First-principles data

Formula & Space group & Case & Method & Remark & Result \\
\hline
cubic La$_{3}$MgRu & Pm$\bar{3}$m & with the lattice vectors of MgLa$_{3}$Fe & PBEsol & - & average DOS within approximately ±0.2 eV of the Fermi level 0.990 states/eV per atom \\
cubic Rh$_{3}$Ti & Pm$\bar{3}$m & sheared by +5.4% between the [110] and [001] axes & HLE17 & - & average DOS within approximately ±0.2 eV of the Fermi level 0.999 states/eV per atom; Fermi velocity averaged over the Fermi surface 3.818 10⁵ m/s \\
tetragonal Ge$_{2}$LaRu$_{2}$Sr & P4mm & - & HSE06 & - & average DOS within approximately ±0.2 eV of the Fermi level 0.583 states/eV per atom; arithmetic mean of the Voigt and Reuss shear moduli 36.49 GPa; E$_{Hill}$ 88.28 GPa; stiffness matrix element C11 168.7 GPa; stiffness matrix element C12 55.52 GPa; stiffness matrix element C13 29.21 GPa \\
NpRh2Ge2 & I4/mmm & +3% uniaxial strain along [001] & PBEsol+SOC & - & average DOS within approximately ±0.2 eV of the Fermi level 1.462 states/eV per atom; largest on-site spin moment 3.327 μ_B; maximum absolute local orbital moment 3.261 μ_B \\
Zr4NiSi4 & C2/m & - & vdW-DF2 & - & average DOS within approximately ±0.2 eV of the Fermi level 0.565 states/eV per atom \\
trigonal NiSc$_{3}$Zn$_{2}$ & P$\bar{3}$m1 & at 12 GPa & PBEsol & - & average DOS within approximately ±0.2 eV of the Fermi level 0.648 states/eV per atom \\
cubic Cu$_{4}$IrTi & F$\bar{4}$3m & - & r2SCAN & - & average DOS within approximately ±0.2 eV of the Fermi level 0.771 states/eV per atom; arithmetic mean of the Voigt and Reuss shear moduli 67.76 GPa; E$_{Hill}$ 182.8 GPa; stiffness matrix element C11 320.3 GPa; stiffness matrix element C12 142.8 GPa; stiffness matrix element C44 56.49 GPa \\
A15 Nb$_{3}$Sn & Pm$\bar{3}$n & ε$_{biax}$ = +2% in the (001) plane & LDA (VWN) & - & average DOS within approximately ±0.2 eV of the Fermi level 1.307 states/eV per atom \\
hexagonal ScV$_{2}$ & P6/mmm & ε$_{biax}$ = +2% in the (0001) plane & PBEsol & - & average DOS within approximately ±0.2 eV of the Fermi level 1.076 states/eV per atom; Fermi velocity averaged over the Fermi surface 2.627 10⁵ m/s; average in-plane stress (σ$_{xx}$ + σ$_{yy}$)/2 (tensile > 0) 4.755 GPa \\
hexagonal Ca$_{4}$CuPdZn$_{2}$ & P$\bar{6}$m2 & - & HSE06+D3(BJ) & - & average DOS within approximately ±0.2 eV of the Fermi level 0.531 states/eV per atom \\
monoclinic OsSi$_{2}$Zr$_{2}$ & C2/m & - & HSE06 & - & average DOS within approximately ±0.2 eV of the Fermi level 0.243 states/eV per atom; arithmetic mean of the Voigt and Reuss shear moduli 112.9 GPa; E$_{Hill}$ 280.9 GPa; Poisson's ratio ν$_{H}$ in the Hill approximation 0.244; longitudinal wave velocity of the polycrystalline aggregate 6.291 km/s; transverse acoustic velocity v$_{T}$ in polycrystalline form 3.659 km/s \\
monoclinic Ba$_{4}$F$_{4}$Si & C2/m & - & PBEsol & - & average DOS within approximately ±0.2 eV of the Fermi level 0.298 states/eV per atom \\
tetragonal CuGa$_{4}$La$_{2}$Pd$_{3}$ & P$\bar{4}$m2 & uniaxially strained by -1.6% along [100] & PBEsol & doubtful & average DOS within approximately ±0.2 eV of the Fermi level 0.629 states/eV per atom; energy relative to the unstrained structure 1.404 meV atom⁻¹ \\
monoclinic MoSe$_{3}$TeTi & Cm & - & rev-vdW-DF2 & - & average DOS within approximately ±0.2 eV of the Fermi level 0.690 states/eV per atom \\
hexagonal CaMg$_{6}$Pr & P$\bar{6}$m2 & - & PBEsol+SOC & - & average DOS within approximately ±0.2 eV of the Fermi level 1.724 states/eV per atom; largest on-site spin moment 2.100 μ_B; maximum absolute local orbital moment 2.656 μ_B \\
hexagonal CoNi$_{4}$Sr & P$\bar{6}$m2 & - & PBEsol & - & average DOS within approximately ±0.2 eV of the Fermi level 1.407 states/eV per atom; spin polarisation of the electronic states near the Fermi level -69.17 %; largest on-site spin moment 1.661 μ_B \\